(CH3)2NNH2* → CH3N(CH2)NH2* + H* on Ru(0001) with 1.3 2,4-dimethylpentadienyl ligands per nm² preadsorbed, 1.59 nm² cell, dmpd: 2,4-dimethylpentadienyl by harmonic transition-state theory on rev-vdW-DF2 (remark: this method missed its lab check on clean surfaces' barriers; may be too fast, as any rise to the separated fragments isn't counted) => log10 of the forward rate constant in s⁻¹ (200 °C) 7.2, log10 of the forward rate constant in s⁻¹ (300 °C) 8.2, log10 of the forward rate constant in s⁻¹ (400 °C) 8.9
*AlH<sub>3</sub> + *NiCl<sub>2</sub> → *AlH<sub>3</sub>Cl + *NiCl on Al-terminated Ni<sub>2</sub>Al<sub>3</sub>(10-11) by harmonic transition-state theory on rev-vdW-DF2 (remark: this method missed its lab check on barriers) => log10 of the forward rate constant in s⁻¹ (200 °C, per site at unit coverages) 6.9, log10 of the forward rate constant in s⁻¹ (300 °C, per site at unit coverages) 8.0, log10 of the forward rate constant in s⁻¹ (400 °C, per site at unit coverages) 8.7, log10 of the backward rate constant in s⁻¹ (300 °C, per site at unit coverages) 8.0
dissociation of adsorbed W((CH<sub>3</sub>)<sub>3</sub>CN) into W* and (CH<sub>3</sub>)<sub>3</sub>CN* on W(110) by harmonic transition-state theory on optB88-vdW//rev-vdW-DF2 (remark: the same calculation in rev-vdW-DF2 missed its lab check on barriers; a bond is so stretched that an adsorbate may be little more than its pieces; a ligand is bound by another atom than usual) => log10 of the forward rate constant in s⁻¹ (200 °C) 4.9, log10 of the forward rate constant in s⁻¹ (300 °C) 6.2, log10 of the forward rate constant in s⁻¹ (400 °C) 7.2
reaction Rh(Cp)* → Rh(cyclo[CCHCHCHCH])* + H* on Rh(100) by harmonic transition-state theory on r²SCAN+rVV10//rev-vdW-DF2 (remark: the same calculation in rev-vdW-DF2 missed its lab check on barriers) => log10 of the forward rate constant in s⁻¹ (200 °C) 6.9, log10 of the forward rate constant in s⁻¹ (300 °C) 7.9, log10 of the forward rate constant in s⁻¹ (400 °C) 8.5
HCN* → CN* + H* on Al/Cu-terminated η2-CuAl(001) (axes b < c < a) by harmonic transition-state theory on optB88-vdW//rev-vdW-DF2 (remark: the same calculation in rev-vdW-DF2 missed its lab check on barriers) => log10 of the forward rate constant in s⁻¹ (200 °C) 7.0, log10 of the forward rate constant in s⁻¹ (300 °C) 8.1, log10 of the forward rate constant in s⁻¹ (400 °C) 8.8, log10 of the backward rate constant in s⁻¹ (300 °C, per site at unit coverages) 5.1, log10 of the reaction probability per collision from the gas (300 °C) 0.0
splitting of chemisorbed SiCl<sub>2</sub>F<sub>2</sub> into adsorbed SiClF<sub>2</sub> and a chlorine adatom on Si-terminated Mo<sub>5</sub>Si<sub>3</sub>(110) by harmonic transition-state theory on r²SCAN+rVV10//rev-vdW-DF2 (remark: the same calculation in rev-vdW-DF2 missed its lab check on barriers) => log10 of the forward rate constant in s⁻¹ (200 °C) 6.0, log10 of the forward rate constant in s⁻¹ (300 °C) 7.1, log10 of the forward rate constant in s⁻¹ (400 °C) 7.8, log10 of the backward rate constant in s⁻¹ (300 °C, per site at unit coverages) -4.4, log10 of the reaction probability per collision from the gas (300 °C) -6.1
reaction MoH2Cp2* → MoHCp2* + H* on Mo(110) precovered with 1.1 (Cp) per nm², surface cell area 1.75 nm² by harmonic transition-state theory on optB88-vdW//rev-vdW-DF2 (remark: the same calculation in rev-vdW-DF2 missed its lab check on clean surfaces' barriers; an adsorbate's ring lies on the surface, and has nearly left its metal; it may split as it lands; may be too fast, as any rise to the separated fragments isn't counted) => log10 of the forward rate constant in s⁻¹ (200 °C) 12.1, log10 of the forward rate constant in s⁻¹ (300 °C) 12.3, log10 of the forward rate constant in s⁻¹ (400 °C) 12.5
reaction TiCpCl3* → TiCpCl2* + Cl* on Si-terminated C54-TiSi2(111) precovered with 5.1 I per nm², surface cell area 1.36 nm² by harmonic transition-state theory on optB88-vdW//rev-vdW-DF2 (remark: the same calculation in rev-vdW-DF2 missed its lab check on clean surfaces' barriers; may be too fast, as any rise to the separated fragments isn't counted) => log10 of the forward rate constant in s⁻¹ (200 °C) 5.8, log10 of the forward rate constant in s⁻¹ (300 °C) 6.8, log10 of the forward rate constant in s⁻¹ (400 °C) 7.6
surface reaction SiCl<sub>3</sub>F_ads → SiCl<sub>3</sub>_ads + F_ads on CoSi<sub>2</sub>(110), Co/Si termination by harmonic transition-state theory on RPBE//rev-vdW-DF2 (remark: the path may rise further; only an estimate, as no saddle converged; the reactant is unbound in this method, so this means little) => log10 of the forward rate constant in s⁻¹ (200 °C) 2.5, log10 of the forward rate constant in s⁻¹ (300 °C) 4.1, log10 of the forward rate constant in s⁻¹ (400 °C) 5.3
transfer of a N(CH<sub>3</sub>)<sub>2</sub> ligand from adsorbed Al(N(CH<sub>3</sub>)<sub>2</sub>)2(Cp) to the Al-terminated NiAl(100) surface, leaving Al(N(CH<sub>3</sub>)<sub>2</sub>)(Cp)* by harmonic transition-state theory on optB88-vdW//rev-vdW-DF2 (remark: the same calculation in rev-vdW-DF2 missed its lab check on barriers; an adsorbate's ring lies on the surface, and has nearly left its metal) => log10 of the forward rate constant in s⁻¹ (200 °C) 4.7, log10 of the forward rate constant in s⁻¹ (300 °C) 6.3, log10 of the forward rate constant in s⁻¹ (400 °C) 7.3, log10 of the backward rate constant in s⁻¹ (300 °C, per site at unit coverages) 4.0
decomposition SiClN(CH<sub>3</sub>)<sub>2</sub>* → N(CH<sub>3</sub>)<sub>2</sub>* + SiCl* on MoSi<sub>2</sub>(110) (tetragonal, Mo/Si-terminated) by harmonic transition-state theory on r²SCAN+rVV10//rev-vdW-DF2 (remark: the same calculation in rev-vdW-DF2 missed its lab check on barriers) => log10 of the forward rate constant in s⁻¹ (200 °C) 3.3, log10 of the forward rate constant in s⁻¹ (300 °C) 5.1, log10 of the forward rate constant in s⁻¹ (400 °C) 6.3, log10 of the backward rate constant in s⁻¹ (300 °C, per site at unit coverages) 7.1
elementary step WOCl<sub>4</sub>* → WOCl<sub>3</sub>* + Cl* on tetragonal WSi<sub>2</sub>(112) (Si termination) with N(CH<sub>3</sub>)<sub>2</sub> pre-adsorbed at 3.2 per nm², surface cell area 1.24 nm² by harmonic transition-state theory on RPBE//rev-vdW-DF2 (remark: the layer rearranges into a higher form than its reference, and a lower one may exist; may be too fast, as any rise to the separated fragments isn't counted; the reactant is unbound in this method, so this means little) => log10 of the forward rate constant in s⁻¹ (200 °C) 1.9, log10 of the forward rate constant in s⁻¹ (300 °C) 3.8, log10 of the forward rate constant in s⁻¹ (400 °C) 5.1
reaction SiHCl<sub>3</sub>* → SiCl<sub>3</sub>* + H* on Si-terminated PtSi(011) (axes b < a < c) precovered with 15.8 Si per nm², surface cell area 1.58 nm² by harmonic transition-state theory on RPBE//rev-vdW-DF2 (remark: the saddle has no imaginary mode on a rigid slab; the search may have missed a lower arrangement of the layer; may be too fast, as any rise to the separated fragments isn't counted; the reactant is unbound in this method, so this means little) => log10 of the forward rate constant in s⁻¹ (200 °C) 0.8, log10 of the forward rate constant in s⁻¹ (300 °C) 2.7, log10 of the forward rate constant in s⁻¹ (400 °C) 4.0
C<sub>2</sub>H<sub>4</sub>* + O* -> CH<sub>2</sub>CH* + OH* on Ir (100) by harmonic transition-state theory on r²SCAN+rVV10//rev-vdW-DF2 (remark: the same calculation in rev-vdW-DF2 missed its lab check on barriers) => log10 of the forward rate constant in s⁻¹ (200 °C, per site at unit coverages) 4.1, log10 of the forward rate constant in s⁻¹ (300 °C, per site at unit coverages) 5.5, log10 of the forward rate constant in s⁻¹ (400 °C, per site at unit coverages) 6.5, log10 of the backward rate constant in s⁻¹ (300 °C, per site at unit coverages) 0.1
Co(CO)<sub>3</sub>(NO)* → Co(CO)<sub>3</sub>* + NO* over CoSi(100) terminated by Co and Si, N(CH<sub>3</sub>)<sub>2</sub> precoverage 2.6 nm⁻², surface cell area 1.17 nm² by harmonic transition-state theory on rev-vdW-DF2 (remark: this method missed its lab check on clean surfaces' barriers; a pose with a barely broken bond is lower; an adsorbed state may be short-lived; it may split as it lands; the layer rearranges into a higher form than its reference, and a lower one may exist; no saddle, as the path falls straight to the products; may be too fast, as any rise to the separated fragments isn't counted) => log10 of the forward rate constant in s⁻¹ (200 °C) 13.0, log10 of the forward rate constant in s⁻¹ (300 °C) 13.1, log10 of the forward rate constant in s⁻¹ (400 °C) 13.1
CH<sub>2</sub>CHCHO* + O* -> CH<sub>2</sub>CHCO* + OH* on Ni (111) by harmonic transition-state theory on rev-vdW-DF2 (remark: this method missed its lab check on barriers) => log10 of the forward rate constant in s⁻¹ (200 °C, per site at unit coverages) 0.5, log10 of the forward rate constant in s⁻¹ (300 °C, per site at unit coverages) 2.8, log10 of the forward rate constant in s⁻¹ (400 °C, per site at unit coverages) 4.3, log10 of the backward rate constant in s⁻¹ (300 °C, per site at unit coverages) 3.5